Simulation summary

| Compound | Case | Functional | Remark | ΔE_B(Zn 1s, initial state) with respect to the pristine-film Zn average [eV] | Initial-state Zn 1s core-level shift (CLS) from the same atom's binding energy in the pristine structure [eV] |
|---|---|---|---|---|---|
| low-density amorphous InGaZnO4 (5.24 g/cm³) | Zn atom (bonded to 4 O; 2.65 Å from the defect) at interstitial H (charge -1; as a hydroxyl; nearest metals Zn at 2.5 Å, In at 2.5 Å, In at 2.6 Å, Zn at 2.6 Å and In at 3.6 Å) | r²SCAN | not checked against measurements; a learned potential made the glass; metals trap two of the electrons, and in HSE06 such forms are almost never as stable as charge +1; includes a lasting rearrangement of the glass; without the cell's charged background, about 0.2 eV higher per unit of positive charge; with the core hole its sign may differ | 0.10 | 0.25 |